DFT results

* single Al adatom at an A-type step on Al(111) with 50% Zn in the edge row, at every other site: transition-state theory on PBEsol with r2SCAN+rVV10's prefactor (remark: the same calculation in r2SCAN+rVV10 missed its lab check on barriers; the adatom is metastable, as it's lower once it enters or rearranges the surface; the added element's arrangement is assumed; the prefactor is assumed, and may be tenfold off; only a scale, as the barrier is under 3 kT) frequency per pathway of exchange descent at the step edge at 25 °C 3e+12 s⁻¹, frequency per pathway of exchange descent at the step edge at 100 °C 3e+12 s⁻¹, frequency per pathway of exchange descent at the step edge at 250 °C 2.9e+12 s⁻¹, frequency per pathway of exchange descent at the step edge at 400 °C 2.9e+12 s⁻¹
* isolated Bi adatom at the B-type step (triangular microfacet) on Pt(111): transition-state theory on r2SCAN+rVV10 with PBEsol's prefactor (remark: this method missed its lab check on barriers; the slab's magnetism may be an artefact; the prefactor is assumed, and may be tenfold off) frequency per pathway of exchange descent at the step edge at 25 °C 6.0 s⁻¹, frequency per pathway of exchange descent at the step edge at 100 °C 1200 s⁻¹, frequency per pathway of exchange descent at the step edge at 250 °C 500000 s⁻¹, frequency per pathway of exchange descent at the step edge at 400 °C 1.4e+07 s⁻¹
* single Pt adatom at a square-microfacet (A-type) step on the Ni(111) surface: transition-state theory on r2SCAN+rVV10 with RPBE's prefactor (remark: this method missed its lab check on barriers; the prefactor is assumed, and may be tenfold off) frequency per pathway of exchange descent at the step edge at 25 °C 4e+10 s⁻¹
* a single Zn adatom at a B step (with a triangular microfacet) of Au(111): transition-state theory on PBEsol with r2SCAN+rVV10's prefactor (remark: the same calculation in r2SCAN+rVV10 missed its lab check on barriers; the prefactor is assumed, and may be tenfold off; only a scale, as the barrier is under 3 kT) frequency per pathway of exchange descent at the step edge at 400 °C 9.6e+10 s⁻¹
* isolated Co adatom at the B-type step (triangular microfacet) on Ti(0001): transition-state theory on RPBE with PBEsol's prefactor (remark: the same calculation in r2SCAN+rVV10 missed its lab check on barriers; the prefactor is assumed, and may be tenfold off) frequency per pathway of exchange descent at the step edge at 25 °C 1.5e+07 s⁻¹, frequency per pathway of exchange descent at the step edge at 100 °C 1.7e+08 s⁻¹, frequency per pathway of exchange descent at the step edge at 250 °C 2.9e+09 s⁻¹, frequency per pathway of exchange descent at the step edge at 400 °C 1.4e+10 s⁻¹
* isolated Cr adatom at the B-type step (triangular microfacet) on Pd(111): transition-state theory on RPBE with PBEsol's prefactor (remark: the same calculation in r2SCAN+rVV10 missed its lab check on barriers; the adatom is metastable, as it's lower once it enters or rearranges the surface; the slab's magnetism may be an artefact; the prefactor is assumed, and may be tenfold off; only a scale, as the barrier is under 3 kT) frequency per pathway of exchange descent at the step edge at 400 °C 2e+11 s⁻¹
* single Fe adatom at a square-microfacet (A-type) step on the Ir(111) surface: transition-state theory on PBEsol with r2SCAN+rVV10's prefactor (remark: the same calculation in r2SCAN+rVV10 missed its lab check on barriers; the prefactor is assumed, and may be tenfold off) frequency per pathway of exchange descent at the step edge at 25 °C 0.00063 s⁻¹, frequency per pathway of exchange descent at the step edge at 100 °C 0.89 s⁻¹, frequency per pathway of exchange descent at the step edge at 250 °C 3500 s⁻¹, frequency per pathway of exchange descent at the step edge at 400 °C 340000 s⁻¹
* single magnesium adatom at a close-packed step of Nb(110): transition-state theory on RPBE with PBEsol's prefactor (remark: the same calculation in r2SCAN+rVV10 missed its lab check on barriers; the slab's magnetism may be an artefact; the prefactor is assumed, and may be tenfold off) frequency per pathway of exchange descent at the step edge at 25 °C 5.3e-05 s⁻¹, frequency per pathway of exchange descent at the step edge at 100 °C 0.11 s⁻¹, frequency per pathway of exchange descent at the step edge at 250 °C 660 s⁻¹, frequency per pathway of exchange descent at the step edge at 400 °C 82000 s⁻¹
* single niobium adatom at a close-packed step of Ag(100): transition-state theory on PBEsol with r2SCAN+rVV10's prefactor (remark: the same calculation in r2SCAN+rVV10 missed its lab check on barriers; the adatom is metastable, as it's lower once it enters or rearranges the surface; the prefactor is assumed, and may be tenfold off) frequency per pathway of exchange descent at the step edge at 25 °C 1.2e+07 s⁻¹, frequency per pathway of exchange descent at the step edge at 100 °C 1.5e+08 s⁻¹, frequency per pathway of exchange descent at the step edge at 250 °C 2.5e+09 s⁻¹, frequency per pathway of exchange descent at the step edge at 400 °C 1.2e+10 s⁻¹
* isolated Ta adatom at the B-type step (triangular microfacet) on Co(0001): transition-state theory on r2SCAN+rVV10 with RPBE's prefactor (remark: this method missed its lab check on barriers; the prefactor is assumed, and may be tenfold off) frequency per pathway of exchange descent at the step edge at 25 °C 2.8e+08 s⁻¹, frequency per pathway of exchange descent at the step edge at 100 °C 1.7e+09 s⁻¹, frequency per pathway of exchange descent at the step edge at 250 °C 1.3e+10 s⁻¹, frequency per pathway of exchange descent at the step edge at 400 °C 3.9e+10 s⁻¹
* single bismuth adatom at a close-packed step of Mo(110): transition-state theory on RPBE with r2SCAN+rVV10's prefactor (remark: the same calculation in r2SCAN+rVV10 missed its lab check on barriers; the prefactor is assumed, and may be tenfold off) frequency per pathway of exchange descent at the step edge at 25 °C 3e-05 s⁻¹, frequency per pathway of exchange descent at the step edge at 100 °C 0.068 s⁻¹, frequency per pathway of exchange descent at the step edge at 250 °C 440 s⁻¹, frequency per pathway of exchange descent at the step edge at 400 °C 57000 s⁻¹
* isolated zinc adatom at an A step on Zn(0001): transition-state theory on r2SCAN+rVV10 (remark: this method missed its lab check on barriers; the prefactor is assumed, and may be tenfold off; only a scale, as the barrier is under 3 kT) frequency per pathway of exchange descent at the step edge at 250 °C 4.7e+10 s⁻¹, frequency per pathway of exchange descent at the step edge at 400 °C 8.8e+10 s⁻¹
* single tantalum adatom at a close-packed step of Rh(100): transition-state theory on r2SCAN+rVV10 with PBEsol's prefactor (remark: this method missed its lab check on barriers; the program warned about an electronic state; the slab's magnetism may be an artefact; the prefactor is assumed, and may be tenfold off) frequency per pathway of exchange descent at the step edge at 25 °C 8.0 s⁻¹, frequency per pathway of exchange descent at the step edge at 100 °C 1600 s⁻¹, frequency per pathway of exchange descent at the step edge at 250 °C 650000 s⁻¹, frequency per pathway of exchange descent at the step edge at 400 °C 1.8e+07 s⁻¹
* single tungsten adatom at a close-packed step of Ta(110): transition-state theory on RPBE with PBEsol's prefactor (remark: the same calculation in r2SCAN+rVV10 missed its lab check on barriers; the prefactor is assumed, and may be tenfold off) frequency per pathway of exchange descent at the step edge at 25 °C 4.1e+06 s⁻¹, frequency per pathway of exchange descent at the step edge at 100 °C 5.7e+07 s⁻¹, frequency per pathway of exchange descent at the step edge at 250 °C 1.1e+09 s⁻¹, frequency per pathway of exchange descent at the step edge at 400 °C 6e+09 s⁻¹